Computed values

MgSiTaOxNy glass (Mg:Si:Ta = 54:37:9, O:N = 60:40)
functional: DFT-r2SCAN
remark: a learned potential made the glass
formation energy per atom (ΔE_f): -2.129 eV/atom

amorphous Ta35Hf30Si29Nb6 oxide
functional: DFT-r2SCAN
remark: a learned potential made the glass
static relative permittivity ε_r: 12.8

Ge₃₅Sb₁₆Te₄₉ glass
functional: DFT-r2SCAN
remark: a learned potential made the glass
static relative permittivity ε_r: 37.3

Al₀.₃₈Ba₀.₃₃Si₀.₁₅Ca₀.₁₄O₁.₃₄ glass
functional: r2SCAN with HSE06's shift
remark: a learned potential made the glass
computed Tauc gap: 5.39 eV
real part of the refractive index at 633 nm: 1.712

amorphous Zn42Mg30Al18Sn10 oxide
functional: r2SCAN with HSE06's shift
remark: a learned potential made the glass
real part of the refractive index at 633 nm: 1.850

Ge₄₅S₂₆Se₂₉ glass
functional: r2SCAN with HSE06's shift
remark: a learned potential made the glass
real part of the refractive index at 1550 nm: 2.960

Ge₃₇S₆Se₂₈Te₂₉ glass
functional: r2SCAN with HSE06's shift
remark: a learned potential made the glass; this method failed a lab check: Tauc gap, between like materials
computed Tauc gap: 0.839 eV

Hf₀.₉₂Te₀.₀₈O₂ glass
functional: r2SCAN+rVV10
remark: a learned potential made the glass
ρ: 9.141 g/cm³
Young's modulus (Y): 133 GPa
⟨CN_cation⟩: 6.34
average bond length: 2.107 Å
formation energy per atom (E_form): -3.51 eV/atom

amorphous Hf74Sc18Si8 oxynitride with 17% N
functional: r2SCAN+rVV10
remark: a learned potential made the glass
ρ: 8.245 g/cm³
Young's modulus (Y): 144 GPa
⟨CN_cation⟩: 5.98
average bond length: 2.097 Å
formation energy per atom (E_form): -3.31 eV/atom

Ge₁₉S₇Te₇₄ glass
functional: r2SCAN+rVV10
remark: a learned potential made the glass
ρ: 5.242 g/cm³
Young's modulus (Y): 17.8 GPa
average number of nearest neighbors per atom: 2.47
average bond length: 2.661 Å
formation energy per atom (E_form): 0.0532 eV/atom

amorphous Al40Nb28Hf25Sc7 oxide
functional: r2SCAN+rVV10
remark: a learned potential made the glass
ρ: 5.364 g/cm³
Young's modulus (Y): 119 GPa
⟨CN_cation⟩: 5.46
average bond length: 1.965 Å
formation energy per atom (E_form): -3.25 eV/atom

La₀.₅₃Nb₀.₃₃Si₀.₁₄O₁.₉ glass
functional: r2SCAN with HSE06's shift
remark: a learned potential made the glass
computed Tauc gap: 4.68 eV
real part of the refractive index at 633 nm: 2.042

In₀.₇₂Si₀.₁₈Ga₀.₁O₁.₅₉ glass
functional: r2SCAN with HSE06's shift
remark: a learned potential made the glass
real part of the refractive index at 633 nm: 1.965

In₀.₅₄Zn₀.₂₅Sn₀.₂₁O₁.₄₈ glass
functional: r2SCAN with HSE06's shift
remark: a learned potential made the glass
real part of the refractive index at 633 nm: 2.134

amorphous La53Al41Zr6 oxide
functional: r2SCAN with HSE06's shift
remark: a learned potential made the glass
computed Tauc gap: 5.58 eV
real part of the refractive index at 633 nm: 1.940

As₂₀Sb₃₅Se₄₅ glass
functional: DFT-r2SCAN
remark: a learned potential made the glass
static relative permittivity ε_r: 23.7